Simulation summary

When the tetragonal Ra<sub>2</sub>GeO<sub>4</sub>(100) surface [I4/mmm, tetragonal] (10.1 Å film) is calculated with HSE06, the calculated minimum vertical band gap is 2.559 eV. We ran HISS on the tetragonal YSrSe<sub>2</sub>F(100) surface [P4/nmm, tetragonal] (4.1 Å film) and found that its calculated minimum vertical band gap is 3.161 eV. We ran PBEsol on tetragonal InAg<sub>2</sub>BS<sub>4</sub> [I-4, tetragonal] and found that its calculated minimum vertical band gap is 1.251 eV. When the trigonal SnCsSbBr<sub>6</sub>(11-20) surface [P312, trigonal] (3.7 Å film) is calculated with vdW-DF-cx, the calculated minimum vertical band gap is 2.291 eV. We ran mTASK on the perovskite-type cadmium metagermanate(100) surface (10.6 Å film) and found that its calculated minimum vertical band gap is 2.639 eV. We ran PBEsol on the rhombohedral CuSr<sub>2</sub>O<sub>2</sub>Br(11-20) surface [R-3m, rhombohedral] (8.0 Å film) and found that its calculated minimum vertical band gap is 1.562 eV. When the (010) surface of Sr2ZnPBi [P21/m] (4.5 Å film) is calculated with HSE06, the calculated minimum vertical band gap is 1.662 eV. When a thin film exposing the (100) face of NbNaK<sub>2</sub>Se<sub>4</sub> (about 12 Å thick (on the ordered crystal's own axes), with S for the outermost Se) is calculated with HSE06, the calculated minimum vertical band gap is 2.619 eV. When the monoclinic Sr<sub>3</sub>Si<sub>2</sub>As<sub>4</sub>(001) surface [C2/c, monoclinic] (9.3 Å film) is calculated with LDA, the calculated minimum vertical band gap is 1.098 eV. When rhombohedral potassium calcium bromide [R-3, rhombohedral] is calculated with HSE12, the calculated minimum vertical band gap is 6.253 eV. We ran r²SCAN+SOC on the (110) surface of BaGeP2 [I-42d] (15.2 Å film) and found that its calculated minimum vertical band gap is 1.549 eV. We ran HSE06 on the monoclinic Sn<sub>3</sub>K<sub>2</sub>Te<sub>5</sub>(010) surface [C2/m, monoclinic] (9.0 Å film) and found that its calculated minimum vertical band gap is 0.563 eV.